Computed values

orthorhombic Ta3TeS (Cmcm) by rMS-RPBEl -> calculated band-gap energy 0.00 eV